Calculated properties

At the HSE06 hybrid DFT level, a Cl–Ge defect pair (Cl(O)–Ge(Al)) in α-Al2O3 (space group R-3c, No. 167) (charge -1, spin 1/2, about C1 symmetry, nucleus: O with 4 Al at 1.87 to 1.99 Å, 2.78 Å from the atom with the most spin, mean of 2 alike) shows a p-projected spin magnetization within the atom's PAW sphere of 0.026 electrons.
According to HSE06 hybrid DFT, a Lu substitutional on Hf in ferroelectric orthorhombic HfO2 (charge 0, spin 1/2, about C1 symmetry, nucleus: O with 3 Hf at 2.05 to 2.15 Å, 2.72 Å from the atom with the most spin) (remark: a lower, rearranged state exists; the defect's images may have set the spin's place; the electron may be partly the host's own) has a p-projected spin magnetization within the atom's PAW sphere of 0.029 electrons.
At the HSE06 hybrid DFT level, S on O's site next to Zn on Ga's site in beta-Ga2O3 (space group C2/m) (charge 0, spin 1/2, on the Ga site with 4 O at a mean 1.84 Å and the O site with 3 Ga at a mean 1.91 Å, about Cs symmetry, nucleus: O with 4 Ga at 1.88 to 2.10 Å, 2.96 Å from the atom with the most spin, mean of 2 alike) (remark: this charge is never the stable one) shows a p-projected spin magnetization within the atom's PAW sphere of 0.015 electrons.
At the HSE06 hybrid DFT level, Ga on Al's site next to Li on Al's site in wurtzite AlN (space group P63mc) (charge -1, spin 1/2, about Cs symmetry, nucleus: N with 3 Al at 1.82 to 1.84 Å and 1 Li at 1.95 Å, 3.36 Å from the atom with the most spin) shows a p-projected spin magnetization within the atom's PAW sphere of 0.016 electrons.
At the HSE06 hybrid DFT level, a Ga substitutional on Zr in monoclinic ZrO2 (charge 0, spin 1/2, about C1 symmetry, nucleus: O with 1 Ga at 1.91 Å and 2 Zr at 2.03 to 2.15 Å, 2.74 Å from the atom with the most spin) (remark: a lower, rearranged state exists) shows a p-projected spin magnetization within the atom's PAW sphere of 0.016 electrons.
At the HSE06 hybrid DFT level, a W substitutional on In in monoclinic indium gallium zinc oxide (InGaZnO4) (space group P2/m, No. 10) (Ga and Zn ordered in rows, charge +1, spin 1, on the In site with 6 O at a mean 2.19 Å, about C2h symmetry, nucleus: O with 1 Ga at 1.96 Å and 3 In at 2.19 to 2.23 Å, 3.94 Å from the atom with the most spin, mean of 4 alike) (remark: sensitive to the k-mesh) shows a p-projected spin magnetization within the atom's PAW sphere of 0.003 electrons.
At the HSE06 hybrid DFT level, a Hf–O defect pair (Hf(Y)–O(i)) in cubic Y2O3 (charge 0, spin 1/2, on the Y site with 6 O at a mean 2.28 Å, about C1 symmetry, nucleus: O with 1 Hf at 2.14 Å and 3 Y at 2.22 to 2.34 Å, 2.51 Å from the atom with the most spin) (remark: this charge is never the stable one) shows a p-projected spin magnetization within the atom's PAW sphere of 0.015 electrons.
At the HSE06 hybrid DFT level, a Li–Si defect pair (Li(Ga)–Si(Ga)) in gallium nitride (GaN) (charge +1, spin 1, about C1 symmetry, nucleus: Li with 4 N at 1.93 to 2.31 Å, part of the defect, 2.23 Å from the atom with the most spin) shows a p-projected spin magnetization within the atom's PAW sphere of 0.006 electrons.
According to HSE06 hybrid DFT, a Hg substitutional on Si in β-Si3N4 (charge -3, spin 1/2, about Cs symmetry, nucleus: N with 2 Si at 1.65 Å and 1 Hg at 2.21 Å, 2.21 Å from the atom with the most spin) (remark: this charge is never the stable one) has a p-projected spin magnetization within the atom's PAW sphere of 0.102 electrons.
According to HSE06 hybrid DFT, Mg on B's site next to N on B's site in h-BN (space group P63/mmc) (at the measured lattice, charge 0, spin 1/2, about C1 symmetry, nucleus: N with 3 N at 1.31 to 1.41 Å, part of the defect and with the most spin) has a p-projected spin magnetization within the atom's PAW sphere of 0.342 electrons.
At the HSE06 hybrid DFT level, an Ag–Mg defect pair (Ag(Zn)–Mg(Zn)) in zinc oxide (ZnO) (charge 0, spin 1/2, about C1 symmetry, nucleus: O with 3 Zn at 1.94 Å and 1 Ag at 2.29 Å, 2.29 Å from the atom with the most spin) shows a p-projected spin magnetization within the atom's PAW sphere of 0.051 electrons.
According to HSE06 hybrid DFT, Mn on Hf's site in HfSiO4 (space group I41/amd) (charge +1, spin 2, about Cs symmetry, nucleus: O with 1 Si at 1.57 Å and 1 Hf at 2.07 Å, 2.74 Å from the atom with the most spin) (remark: the ground state is unsure) has a p-projected spin magnetization within the atom's PAW sphere of 0.109 electrons.
At the HSE06 hybrid DFT level, Co on La's site in hexagonal La2O3 (space group P-3m1) (charge +2, spin 3, about Cs symmetry, nucleus: O with 1 Co at 1.79 Å and 3 La at 2.60 to 2.77 Å, 1.79 Å from the atom with the most spin, mean of 2 alike) (remark: a lower, rearranged state exists) shows a p-projected spin magnetization within the atom's PAW sphere of 0.401 electrons.
According to HSE06 hybrid DFT, Ir on Ti's site in rutile TiO2 (space group P42/mnm) (charge +2, spin 3/2, about D2h symmetry, nucleus: O with 1 Ir at 1.94 Å and 2 Ti at 2.01 to 2.02 Å, 1.94 Å from the atom with the most spin, mean of 2 alike) has a p-projected spin magnetization within the atom's PAW sphere of 0.071 electrons.
According to HSE06 hybrid DFT, a Zr–O defect pair (Zr(In)–O(i)) in bixbyite In2O3 (charge 0, spin 1/2, on the In site with 6 O at a mean 2.19 Å, about C1 symmetry, nucleus: O with 1 Zr at 2.01 Å, 1 O at 2.09 Å and 1 In at 2.10 Å, part of the defect and with the most spin) (remark: this charge is never the stable one) has a p-projected spin magnetization within the atom's PAW sphere of 0.491 electrons.
At the HSE06 hybrid DFT level, an Ir interstitial in alpha-quartz SiO2 (space group P3221, No. 154) (charge 0, spin 1/2, about C1 symmetry, nucleus: O with 2 Si at 1.61 to 1.63 Å, 2.91 Å from the atom with the most spin) shows a p-projected spin magnetization within the atom's PAW sphere of 0.009 electrons.
According to HSE06 hybrid DFT, a F–N defect pair (F(O)–N(O)) in zircon-type ZrSiO4 (charge +1, spin 1/2, about Cs symmetry, nucleus: O with 1 Si at 1.63 Å and 2 Zr at 2.12 to 2.33 Å, 2.99 Å from the atom with the most spin, mean of 2 alike) has a p-projected spin magnetization within the atom's PAW sphere of 0.009 electrons.
At the HSE06 hybrid DFT level, Co on Ge's site in rutile GeO2 (space group P42/mnm) (charge -2, spin 3/2, about D2h symmetry, nucleus: O with 2 Ge at 1.81 Å and 1 Co at 2.01 Å, 2.01 Å from the atom with the most spin, mean of 4 alike) shows a p-projected spin magnetization within the atom's PAW sphere of 0.030 electrons.
According to HSE06 hybrid DFT, a N–Sr defect pair (N(O)–Sr(Hf)) in ordered Hf0.5Zr0.5O2 (space group Pc, No. 7) (polar orthorhombic phase, Hf and Zr in alternate (001) planes, charge +2, spin 1/2, on the O site with 2 Hf and 1 Zr at a mean 2.11 Å, about C1 symmetry, nucleus: O with 1 N at 1.32 Å, 1 Hf at 2.17 Å, 1 Zr at 2.44 Å and 1 Sr at 2.49 Å, 1.32 Å from the atom with the most spin) has a p-projected spin magnetization within the atom's PAW sphere of 0.136 electrons.
At the HSE06 hybrid DFT level, a N–Se defect pair (N(As)–Se(As)) in gallium arsenide (GaAs) (charge 0, spin 1/2, about Cs symmetry, nucleus: N with 4 Ga at 2.04 to 2.07 Å, part of the defect, 2.04 Å from the atom with the most spin) (remark: this charge is never the stable one; the cell is far too small for this state) shows a p-projected spin magnetization within the atom's PAW sphere of 0.001 electrons.